First-principles data

| Compound | Space group | Case | Functional | Highest power factor over relaxation time (300 K) [×10¹⁰ W/(m K² s)] | Highest power factor over relaxation time (600 K) [×10¹⁰ W/(m K² s)] | Highest power factor over relaxation time (900 K) [×10¹⁰ W/(m K² s)] |
|---|---|---|---|---|---|---|
| Y4AgBiS8 | R3m | electrons | r2SCAN + spin-orbit coupling | 5.9 | 16 | 24 |
| barium magnesium hydride (Ba6Mg7H26) | Immm, #71 | electron transport | HSE06 + spin-orbit coupling | 8.9 | 15 | 19 |
| Mg5Te4S | I-4m2, #119 | electron transport | HSE06 + spin-orbit coupling | 1.9 | 5.0 | 12 |
| cesium terbium sulfide (CsTbS2) | R-3m, #166 | free holes | DFT-HSE06 | 11 | 35 | 60 |